Calculated properties

VS2, neutral vanadium vacancy defect in a sheet, supercell size: 36 atoms | GGA-PBEsol | height difference Δz between the highest and lowest atoms 2.956 Å | average outward breathing displacement of the defect's nearest neighbours -0.024 Å | maximum change in position of a host atom 0.088 Å
hexagonal ScAuGe (P6_3mc) | WC (remark: doubtful) | DOS near E_F (about ±0.2 eV) 0.174 states/eV per atom
rhombohedral Ru5Ir (R32), neutral Ru vacancy defect (next to 3 Ir and 9 Ru), supercell size: 24 atoms | GGA-PBEsol | DOS near E_F (about ±0.4 eV) 0.912 states/eV per atom
monoclinic Li4CuFeCl8 (C2/m), Zn replacing Li (site 2 of 2), on 1 of 8 sublattice sites | GGA-PBEsol | unit-cell parameter a 11.25 Å | b 4.999 Å | c 10.33 Å | mean distance between the dopant and its 6 nearest neighbours 2.448 Å | atomic volume change ΔΩ/Ω_0 0.629 %
Mo2S3Se (C2/m) | r²SCAN+D3(BJ) | mean interlayer distance 6.275 Å
γ-In2S3 (P-3m1), two-dimensional (2D) nanosheet, 3 monolayers | HSE06@PBE | calculated band gap 1.4 eV [experiment: In2S3 (γ, P-3m1): optical gap 1.44 eV (300 K, Sb-doped, absorption)]
monoclinic GeSi2N4 (Cc), Al replacing Ge, on 1 of 4 sublattice sites | GGA-PBEsol (remark: doubtful) | total spin magnetic moment of the cell 0.998 μB
cubic CaHfIrZn (F-43m), (1 1 0) surface plane, 7.0 Å thick film | GGA-PBEsol | specific surface energy 1.1 J m⁻²
B20 RuSi, Sb replacing Si, on 1 of 16 sublattice sites | PET-OMAD-S (machine-learned potential) | ΔE_sub 2.0 eV
W3Mo2Si10 (C2/m), neutral Mo vacancy, 30-atom cell, from the pure elements | PET-MAD-S 1.6 (machine-learned potential) | formation enthalpy 4.2 eV
rhombohedral SnPbTe2 (R-3m), I replacing Te, on 1 of 14 sublattice sites | PET-OMat-S (machine-learned potential) | ΔE_sub -0.1 eV
tetragonal LaNi2Ge2 (I4/mmm) | AM05 | cell volume per atom 17 Å³/atom
hexagonal InS (P6_3/mmc), two-dimensional (2D) nanosheet, 2 monolayers | r²SCAN+D3(BJ) | ionisation energy 6.4 eV
orthorhombic SrPbHfTiO6 (Pmmm) | r²SCAN+rVV10 (remark: doubtful: the cell and its end members may not have kept one structure) | enthalpy of mixing ΔH_mix from the P4/mmm end members Sr2HfTiO6 and Pb2HfTiO6 -0.432 meV atom⁻¹
hexagonal WVS4 (P-6m2), neutral vanadium-on-W antisite, supercell size: 24 atoms | GGA-PBE | DOS near E_F (about ±0.4 eV) 0.375 states/eV per atom | spin polarisation of the electronic states near the Fermi level -19.75 % | total spin magnetic moment of the cell 3.424 μB | max. atomic spin moment m_s 1.008 μB
monoclinic AlInGaTe2S2 (Pm) | PET-OMat-S (machine-learned potential) | Hill shear modulus 9.00 GPa | VRH-averaged elastic modulus E 23.84 GPa | maximum zone-centre vibrational frequency of the computational cell 339.9 cm-1 | Poisson's ratio ν_H in the Hill approximation 0.324 | polycrystalline longitudinal sound velocity 2.786 km/s | shear sound speed (polycrystalline) 1.420 km/s